First-principles data

Calculations on trigonal LaO$_{6}$PtSb (P312, #149) ((0001) biaxial strain, ε = +1.6%) with LDA yield a volume of 13.5 Å3/atom.

With r2SCAN, we obtain for cubic Ba$_{2}$O$_{6}$SeSr (Fm$\bar{3}$m, #225) a volume of 14.7 Å3/atom.

With PBEsol, we obtain for rhombohedral CaNiSi$_{2}$ (R3m, #160) a volume of 17.4 Å3/atom.

Calculations on rhombohedral Al$_{3}$BPSb$_{3}$ (R3m, #160) with r2SCAN+SOC yield a volume of 25.1 Å3/atom.

Calculations on monoclinic As$_{4}$Mg$_{2}$Sr$_{3}$ (C2/m, #12) with r2SCAN+SOC yield a volume of 26.6 Å3/atom.

With MS0, we obtain for monoclinic Cl$_{2}$FLu (C2/c, #15) (at 16 GPa) a volume of 16.5 Å3/atom.

Calculations on rhombohedral CrMo$_{2}$O$_{6}$V (R3, #146) (at 2 GPa) with HSE06 yield a volume of 9.5 Å3/atom.

Calculations on rhombohedral CGe$_{4}$ (R3m, #160) with r2SCAN yield a volume of 18.4 Å3/atom.

Calculations on Cu4As (I4/m) with PET-OMAD-S (machine-learned potential) yield a volume of 12.4 Å3/atom.

Calculations on tetragonal Nb$_{2}$Zn (P4/nmm, #129) with HSE06 yield a volume of 17.1 Å3/atom.

With PET-OMat-S (machine-learned potential), we obtain for tetragonal BIn$_{2}$LaRu$_{2}$ (P4/mmm, #123) a volume of 19.0 Å3/atom.

Calculations on orthorhombic AlGa$_{3}$P$_{4}$ (Pmm2, #25) with r2SCAN yield a volume of 20.3 Å3/atom.